First-principles data

Q: What does PET-OMat-S (machine-learned potential) give for LiHgN in R3m?
A: The elastic constant C44 is 3.34 GPa and the Poisson's ratio (Hill average) is 0.379.

Task: estimate the MACE-MPA-0 (machine-learned potential) result for RhAgS2 in R-3m.
Answer: elastic constant C44 9.40 GPa and Poisson's ratio (Hill average) 0.357

Q: What does PET-MAD-S 1.6+D3(BJ) (machine-learned potential) give for LiGaTe2 in P-4m2?
A: The elastic constant C44 is 16.35 GPa, the Poisson's ratio (Hill average) is 0.287, the longitudinal speed of sound in a polycrystal is 3.332 km/s, the transverse speed of sound in a polycrystal is 1.820 km/s and the elastic Debye temperature is 197.0 K.

Q: What does PET-OMat-S (machine-learned potential) give for AlGa3N3Sb in R3m (remark: doubtful: the cell is unstable against strain in DFT)?
A: The elastic constant C44 is 12.90 GPa and the Poisson's ratio (Hill average) is 0.331.

Q: What does PET-OMAD-S (machine-learned potential) give for Y3Tl3ZrTe8 in R-3m?
A: The elastic constant C44 is 23.58 GPa, the Poisson's ratio (Hill average) is 0.226, the longitudinal speed of sound in a polycrystal is 2.904 km/s, the transverse speed of sound in a polycrystal is 1.728 km/s and the elastic Debye temperature is 176.0 K.

Q: What does Stillinger-Weber (force field) give for Hg3SSeTe in P3m1?
A: The elastic constant C44 is 16.40 GPa, the Poisson's ratio (Hill average) is 0.351, the longitudinal speed of sound in a polycrystal is 3.005 km/s, the transverse speed of sound in a polycrystal is 1.440 km/s and the elastic Debye temperature is 157.4 K.

Task: estimate the GGA-PBEsol result for AlGa3As2Sb2 in R3m.
Answer: elastic constant C44 30.16 GPa, Poisson's ratio (Hill average) 0.266, Vickers hardness (empirical estimate) 4.896 GPa, longitudinal speed of sound in a polycrystal 4.473 km/s, transverse speed of sound in a polycrystal 2.527 km/s and elastic Debye temperature 283.4 K

Task: estimate the SevenNet-l3i5 (machine-learned potential) result for Lu2CN2O2 in P63/mmc.
Answer: elastic constant C44 20.22 GPa and Poisson's ratio (Hill average) 0.375

Q: What does GGA-PBEsol give for PbVO2H in P4/mmm (remark: not the ground state; doubtful)?
A: The elastic constant C44 is 54.33 GPa, the Poisson's ratio (Hill average) is 0.298, the longitudinal speed of sound in a polycrystal is 4.978 km/s, the transverse speed of sound in a polycrystal is 2.672 km/s and the elastic Debye temperature is 395.2 K.

Q: What does LDA give for TaNi2In in Fm-3m?
A: The elastic constant C44 is 103.0 GPa, the Poisson's ratio (Hill average) is 0.366, the longitudinal speed of sound in a polycrystal is 4.880 km/s, the transverse speed of sound in a polycrystal is 2.246 km/s and the elastic Debye temperature is 314.5 K.

Task: estimate the PET-OMAD-S (machine-learned potential) result for Ga6N4PAs in P3m1.
Answer: elastic constant C44 59.88 GPa, Poisson's ratio (Hill average) 0.288, Vickers hardness (empirical estimate) 8.980 GPa, longitudinal speed of sound in a polycrystal 5.957 km/s, transverse speed of sound in a polycrystal 3.248 km/s and elastic Debye temperature 444.9 K

Task: estimate the SevenNet-l3i5 (machine-learned potential) result for Ag4TeSe5 in I4/m.
Answer: elastic constant C44 10.31 GPa, Poisson's ratio (Hill average) 0.384, longitudinal speed of sound in a polycrystal 3.336 km/s, transverse speed of sound in a polycrystal 1.449 km/s and elastic Debye temperature 172.0 K